Calculated properties

We ran ωB97M-V//ωB97X-D3(BJ) on Ru(O)H$_{2}$⁻(g) → RuH$_{2}$⁻(g) + O(g) (remark: not checked against measurements) and found that its energy of dissociation at 0 K is 5.53 eV.

When the gas-phase dissociation PH(NHMe)2⁺ → PH(NHMe)⁺ + NHMe is calculated with ωB97M-V//ωB97X-D3(BJ) (remark: not checked against measurements), the energy of dissociation at 0 K is 2.37 eV.

We ran ωB97M-V//ωB97X-D3(BJ) on the gas-phase dissociation Nb(NtBu)F2⁺ → NbF2 + NtBu⁺ (rearranged) (remark: not checked against measurements) and found that its energy of dissociation at 0 K is 3.42 eV.

We ran ωB97M-V//ωB97X-D3(BJ) on the gas-phase dissociation Mo(C2Me2)(CO)4⁺ → Mo(CO)4 + MeC≡CMe⁺ (C2Me2: 2-butyne) (remark: not checked against measurements) and found that its energy of dissociation at 0 K is 3.90 eV.

We ran ωB97M-V//ωB97X-D3(BJ) on the gas-phase dissociation PtHMe3⁺ → PtHMe2 + CH3⁺ (remark: not checked against measurements) and found that its energy of dissociation at 0 K is 3.75 eV.

When the gas-phase dissociation V(NMe2)⁻ → V + NMe2⁻ is calculated with ωB97M-V//ωB97X-D3(BJ) (remark: not checked against measurements; a ground state's spin is unsure), the energy of dissociation at 0 K is 2.97 eV.

When the gas-phase dissociation SiMe(NEt2)⁺ → Si(NEt2) + CH3⁺ is calculated with ωB97M-V//ωB97X-D3(BJ) (remark: not checked against measurements), the energy of dissociation at 0 K is 5.46 eV.

We ran ωB97M-V//ωB97X-D3(BJ) on the gas-phase dissociation RhCl(CO)⁻ → Rh(CO)⁻ + Cl (remark: not checked against measurements; unsure, as CCSD(T) disagrees) and found that its energy of dissociation at 0 K is 5.14 eV.

When the unimolecular decomposition TiOCl⁻ → O⁻ + TiCl in vacuum is calculated with ωB97M-V//ωB97X-D3(BJ) (remark: not checked against measurements; unsure, as CCSD(T) disagrees), the energy of dissociation at 0 K is 6.84 eV.

When the gas-phase dissociation Ir(dmae)2⁺ → Ir(dmae)⁺ + dmae (dmae: 2-dimethylaminoethoxo) is calculated with ωB97M-V//ωB97X-D3(BJ) (remark: not checked against measurements), the energy of dissociation at 0 K is 6.12 eV.

We ran ωB97M-V//ωB97X-D3(BJ) on the gas-phase dissociation InCl2(NEtMe)⁺ → InCl2⁺ + NEtMe (remark: not checked against measurements; the ion is at best metastable) and found that its energy of dissociation at 0 K is 2.53 eV.

We ran ωB97M-V//ωB97X-D3(BJ) on the gas-phase dissociation nBuOH⁺ (rearranged) → CH2CH2OH⁺ (rearranged) + C2H5 (parent molecule: 1-butanol) (remark: not checked against measurements) and found that its energy of dissociation at 0 K is 0.61 eV.

We ran ωB97M-V//ωB97X-D3(BJ) on the gas-phase dissociation W(tBu)F5⁻ → WF5⁻ + tBu (remark: not checked against measurements) and found that its energy of dissociation at 0 K is 2.22 eV.

When the fragmentation of gas-phase TaCl$_{3}$(NH$_{2}$)⁺ to NH$_{2}$⁺ and neutral TaCl$_{3}$ is calculated with ωB97M-V//ωB97X-D3(BJ) (remark: not checked against measurements; a ground state's spin is unsure; spin-contaminated), the energy of dissociation at 0 K is 8.32 eV.

We ran ωB97M-V//ωB97X-D3(BJ) on bond cleavage in isolated SiCl$_{3}$(NiPr$_{2}$)⁻ giving SiCl$_{3}$⁻ + NiPr$_{2}$ (remark: not checked against measurements) and found that its energy of dissociation at 0 K is 1.28 eV.

We ran ωB97M-V//ωB97X-D3(BJ) on the gas-phase dissociation Zr(iPr)Cl3⁻ → Zr(iPr)Cl2⁻ (rearranged) + Cl (remark: not checked against measurements; a ground state's spin is unsure; spin-contaminated) and found that its energy of dissociation at 0 K is 5.37 eV.